Simulation summary

Within r2SCAN+rVV10, C24H20N6O2 (P-1) is found to have a bulk over shear modulus of 2.34, a longitudinal sound speed of 4.15 km/s, a transverse sound speed of 2.17 km/s, a mean sound speed of 2.42 km/s, a Debye temperature of 347 K and a minimum lattice thermal conductivity of 1.1 W/(m K).

Within r2SCAN+rVV10, monoclinic ScY2Li3Te6 (C2/m) is found to have a nearest neighbours (Sc–Te) of 2.95 Å, a nearest neighbours (Li–Te) of 2.98 Å and a nearest neighbours (Y–Te) of 3.06 Å.